Computed values

DFT-PBEsol run on Li4HgN2 [R-3m] finished: hole mass (harmonic mean over directions) = 1.127 m_e, shear modulus (Hill average) = 45.78 GPa, Young's modulus (Hill average) = 112.3 GPa, elastic constant C11 = 121.8 GPa, elastic constant C12 = 23.67 GPa
mBJ run on orthorhombic CsKZnSiTe4 [I222, no. 23] finished: hole mass (harmonic mean over directions) = 0.704 m_e
HISS run on Al4N3P [Cm] finished: hole mass (harmonic mean over directions) = 0.389 m_e
DFT-PBEsol run on SrYAgTe3 [Cmcm] finished: hole mass (harmonic mean over directions) = 0.264 m_e, shear modulus (Hill average) = 13.57 GPa, Young's modulus (Hill average) = 36.68 GPa, Poisson's ratio (Hill average) = 0.351, longitudinal speed of sound in a polycrystal = 3.078 km/s
DFT-r2SCAN run on trigonal KLiPdCl6 [P312, no. 149] finished: hole mass (harmonic mean over directions) = 4.439 m_e
DFT-r2SCAN run on orthorhombic LaLuSe3 [Pnma, no. 62] finished: hole mass (harmonic mean over directions) = 0.421 m_e
DFT-HSE06 run on monoclinic Cd2Sn3O8 [C2/m, no. 12] (remark: doubtful) finished: hole mass (harmonic mean over directions) = 1.698 m_e
HISS run on tetragonal AuCuGa2Se4 [I-42m, no. 121] finished: hole mass (harmonic mean over directions) = 0.237 m_e
MS-B86bl run on TeSe3O8 [C2] finished: hole mass (harmonic mean over directions) = 4.851 m_e
DFT-PBEsol run on orthorhombic AuS2I [C2221, no. 20] (remark: doubtful) finished: hole mass (harmonic mean over directions) = 1.244 m_e
DFT-PBEsol run on trigonal SrCa2F6 [P-31m, no. 162] (remark: doubtful) finished: hole mass (harmonic mean over directions) = 3.669 m_e
mTASK run on cubic LiTiRhSn [F-43m, no. 216] finished: hole mass (harmonic mean over directions) = 0.777 m_e